Crystal; Symmetry; Theory; Remark; Result
barium telluride (100)/Zr3GeO8(001) heterostructure; -; r2SCAN+rVV10 with HSE06 band edges; -; "valence offset (film less substrate) 3.26 eV; conduction offset (film less substrate) -0.413 eV"
monolayer MoSSe stacked on monolayer WSi2N4; -; r2SCAN+rVV10 with HSE06 band edges; -; electron barrier from the lower sheet into the upper -0.654 eV
tetragonal zirconia(100)/indium phosphate (011) heterostructure; -; r2SCAN+rVV10 with HSE06 band edges; -; "valence offset (film less substrate) 0.495 eV; conduction offset (film less substrate) 1.66 eV"
dicobalt silicide (101)/Ca3PN(110) interface; -; r2SCAN+rVV10; this method failed a lab check: work of separation; work of separation 1.56 J/m²
yttrium scandate (110)/orthorhombic bismuth vanadate (010) heterostructure; -; r2SCAN+rVV10 with HSE06 band edges; -; "valence offset (film less substrate) 0.194 eV; conduction offset (film less substrate) 2.95 eV"
ZnSSe (Se fraction 0.5)/ZnMgS (Zn fraction 0.5) heterostructure on a (001) ZnS0.5Se0.5 substrate; -; HSE06 + SOC; -; "electron barrier from the first layer into the second 0.234 eV; hole barrier from the first layer into the second 0.876 eV; calculated first layer's gap 2.77 eV; calculated second layer's gap 3.88 eV"
Pd(111) on LaInO3(100) (orthorhombic perovskite structure); -; r2SCAN+rVV10; -; spacing 1.91 Å
Mg2CdO3; P-3m1; r2SCAN meta-GGA; -; "electronic permittivity 3.78; lowest optical vibration at Γ 131 cm⁻¹; highest vibration at Γ, with the longitudinal shift 647 cm⁻¹"
SrIn2P2(10-10)/BaCu4S3(011) heterostructure; -; r2SCAN+rVV10 with HSE06 band edges; -; "valence offset (film less substrate) 1.10 eV; conduction offset (film less substrate) 1.23 eV"
monolayer MoSTe stacked on monolayer zirconium disulfide; -; r2SCAN+rVV10 with HSE06 band edges; "unreliable, as it has next to no gap; this method failed a lab check: barrier for holes"; hole barrier from the lower sheet into the upper -1.74 eV
copper aluminum diselenide (110) covered by platinum(110); -; r2SCAN+rVV10 with HSE06 band edges; this method failed a lab check: a barrier's change between two metals on one substrate; "electron barrier 1.32 eV; hole barrier 0.988 eV"
SrIn2P2(0001)/hexagonal cadmium sulfide (0001)B heterostructure, lattice match 3; -; r2SCAN+rVV10 with HSE06 band edges; -; "valence offset (film less substrate) 1.21 eV; conduction offset (film less substrate) 0.0256 eV"
triclinic BaY2Si2O7F2; No. 2; r2SCAN meta-GGA; -; net moment 0.00 μB/atom
In(101) on TiO2(101) (rutile structure); -; r2SCAN+rVV10; -; spacing 2.26 Å
Cmcm CaPtO3(010) on R-3m RbPrSe2(0001); -; r2SCAN+rVV10; -; "work of separation 1.64 J/m²; shortest distance across 2.57 Å; interface dipole 1.07 eV"
CdZnO (Cd fraction 0.125)/MgZnO (Mg fraction 0.0625) heterostructure on a (0001) GaN substrate; -; HSE06 + SOC; this method failed a lab check: barrier for holes; hole barrier from the first layer into the second 0.0944 eV
rubidium fluoride (100)/Rb2HgO2(001) heterostructure; -; r2SCAN+rVV10 with HSE06 band edges; -; "valence offset (film less substrate) -2.69 eV; conduction offset (film less substrate) 1.66 eV"
SrMg2Sb2(0001) covered by aluminum(111), lattice match 2; -; r2SCAN+rVV10 with HSE06 band edges; this method failed a lab check: a barrier's change between two metals on one substrate; "electron barrier 0.772 eV; hole barrier 0.523 eV"
ErAuSn(110)/tin dioxide (100) interface; -; r2SCAN+rVV10; -; "work of separation 2.15 J/m²; shortest distance across 2.09 Å; interface dipole -1.68 eV"
bismuth oxysulfide (021)/KHoS2(10-11) heterostructure, lattice match 2; -; r2SCAN+rVV10 with HSE06 band edges; 4f levels left out; "valence offset (film less substrate) 0.138 eV; conduction offset (film less substrate) -1.71 eV"
titanium monosilicide on a silicon(001) substrate, with Ge segregation; -; r2SCAN meta-GGA; -; interface energy 1.54 J/m²
Ge/Al0.875Ga0.125As on GaAs(110); -; HSE06 + SOC; this method failed a lab check: barrier for electrons; electron barrier from the first layer into the second 0.0814 eV
Fm-3m KH(110) on P63mc ZnO(11-20); -; r2SCAN+rVV10 with HSE06 band edges; -; "valence offset (film less substrate) 0.312 eV; conduction offset (film less substrate) 2.30 eV"
Pm-3m SrHg(100) on Pm-3n Mo3Si(100), fit 2; -; r2SCAN+rVV10; -; "work of separation 2.29 J/m²; shortest distance across 2.63 Å; contact potential -0.300 eV"
NdZn(110)/GST(0001) interface; -; r2SCAN+rVV10; -; "shortest distance across 2.70 Å; interface dipole -1.01 eV"
R-3m B6P(10-11) on Fd-3m ZnFe2O4(110); -; r2SCAN+rVV10; -; "work of separation 2.62 J/m²; shortest distance across 1.40 Å; interface dipole 0.740 eV"
Cu3VS4(110)/silicon carbide (110) [F-43m] interface; -; r2SCAN+rVV10; -; "work of separation 1.35 J/m²; shortest distance across 1.97 Å; interface dipole -0.883 eV"
Ca5Ga2As6; Pbam; HSE06 hybrid DFT; -; "calculated least direct gap 0.70 eV; calculated band gap with spin-orbit coupling 0.69 eV"
bismuth(0001)/Cu2HgSiS4(110) interface; -; r2SCAN+rVV10; this method failed a lab check: work of separation; work of separation 0.367 J/m²
bismuth oxybromide (001)/sodium yttrium sulfide (10-14) heterostructure; -; r2SCAN+rVV10 with HSE06 band edges; -; "valence offset (film less substrate) -2.05 eV; conduction offset (film less substrate) -2.44 eV"
TiRu(111)/bcc tungsten(111) interface, lattice match 3; -; r2SCAN+rVV10; -; "work of separation 7.15 J/m²; shortest distance across 2.62 Å; contact potential 0.0384 eV"
R-3 MnTiO3(0001) on R-3m GeSb2Te4(0001); -; r2SCAN+rVV10; -; "work of separation 0.659 J/m²; shortest distance across 2.81 Å; interface dipole -0.898 eV"